DFT results

Si₇C (P-43m), neutral Si-site vacancy (V(Si)) (next to 1 C), Si-rich environment, 32 atoms per supercell by DFT-PBE -> E_f 2.2 eV
cubic cesium lead bromide by DFT (r2SCAN) -> length of lattice vector a 5.937 Å, ρ_calc 4.600 g/cm3, mean distance to the closest neighbouring atom 3.215 Å, mean interatomic distance between bromine and its 2 nearest neighbouring atoms 2.969 Å; vs observed: a = 5.874 Å (cubic perovskite); CsPbBr3 (orthorhombic, Pnma): density = 4.87 g/cm³ (300 K)
MoTe2, As substituting for Te in a sheet, 12.5% As by DFT (r2SCAN) -> distance between the outermost atomic planes 3.710 Å, avg. dopant–NN distance (3 neighbors) 2.530 Å, relative variation of the area per atom -1.768 %
InSe, sheet by PBE+D3(BJ) -> electron affinity 3.8 eV